compound	symmetry	system	measured	functional	remark	result
ZrSiSe	P4/nmm	point defect P(Se), 1 of 8 replaced	-	PBEsol	-	cell parameter a 3.593 Å; lattice parameter c 8.265 Å; avg. dopant–NN distance (4 neighbors) 2.660 Å; volumetric strain based on volume per atom -0.935 %
WGeSi	I4mm	-	-	r²SCAN	-	electronic DOS in a window of about ±0.2 eV centered on the Fermi energy 0.106 states/eV per atom
In3Al2P2As3	Cm	-	-	MS2	-	calculated maximum gap around the Fermi energy 1.313 eV; calculated electronic gap between occupied and empty levels 1.313 eV
sulvanite Cu3NbS4	P-43m	-	-	HSE06+D3(BJ)	-	calculated maximum gap around the Fermi energy 2.675 eV; calculated electronic gap between occupied and empty levels 2.675 eV
α-GeTe(11-20) slab	-	12.7-Å-thick slab	-	MS2	-	ionization potential 4.9 eV
zinc-blende GaP	F-43m	(110) surface, 9.6 Å film	electron affinity = 3.45 eV (single crystal, (110) face, cleaved surface, approximate preliminary value, photoemission)	PBEsol	-	conduction band minimum below the vacuum level 4.5 eV
ZnCdIn4Se8	C2	-	-	PW91	-	formation energy from the elements -0.6 eV/atom
α-AuTi3(111) slab	Pm-3m	11.6-Å-thick slab	bulk AuTi3 (A15, Pm-3n): band gap = 0 eV (a metal, no gap)	PBEsol	-	calculated energy band gap 0.0 eV
Ca2TiSnO6	R3	-	-	HSE06	-	calculated energy band gap 4.9 eV
BiSb5Te9	Cm	freestanding sheet, 1 layer thick	-	PBE+D3(BJ)	-	average nearest-neighbor distance 3.023 Å; distance between the outermost atomic planes 7.496 Å; cell parameter a 4.252 Å; cell length b 22.14 Å
Si3Ge2Sn	Imm2	-	-	PBE	-	formation energy from the elements 0.1 eV/atom
Pb4TeS3	Pm-3m	-	-	B3PW91	-	calculated energy band gap 1.2 eV
Pb2ZrTiO6	Amm2	-	-	HSE06	-	calculated energy band gap 3.5 eV
La3SiI5(010) slab	P-1	8.7-Å-thick slab	-	HSE06	-	calculated minimum direct energy gap 0.998 eV
EuAgAs	P63/mmc	point defect Va(As)^0, calculated in a cell of 24 atoms	-	PBE	-	electronic DOS in a window of about ±0.4 eV centered on the Fermi energy 1.119 states/eV per atom; spin polarization near the Fermi level 80.61 %; total spin magnetic moment of the cell 55.88 μ_B; highest spin magnetic moment among all atomic sites 6.591 μ_B
rocksalt LaP(001) slab	Fm-3m	9.1-Å-thick slab	-	PBE	doubtful	electronic DOS in a window of about ±0.2 eV centered on the Fermi energy 0.051 states/eV per atom